Simulation summary

We ran r²SCAN on the (100) Ba3O5C surface [No. 140] and found that its surface energy is 0.7 J/m2.